Crystal; Symmetry; System; Functional; Remark; Result
CoSb2O3Br2; P-1; -; LDA+U; not the ground state; largest spin moment on one atom 2.583 μB
Sc4Ru3Ga; R-3m; neutral Ru vacancy (8-fold site), 32-atom cell, from the pure elements; r2SCAN-L; doubtful: it includes the strain energy of another functional's geometry; formation energy 1.57 eV